DFT results

Compound & System & Method & Bader atomic charge q(O) in the electronic ground state [e] & Bader charge on O in the core-hole state, including the charge of the hole [e] & Initial-state ΔBE(O 1s) range across like atoms (max − min) [eV] \\
\hline
silanol-terminated α-quartz SiO2(0001) slab (geminal SiOH: 9.7 nm⁻²) & surface O atom (bonded to H and Si, and to Hf of the adsorbate; donating an H bond to O; 0.1 Å above the adsorbate-free surface's top heavy atom; one of 2 alike) beside intact adsorbed HfCl4, adsorbed at an areal density of 0.70/nm² & r2SCAN on r2SCAN+rVV10 geometries & -1.48 & -0.91 & 0.05 \\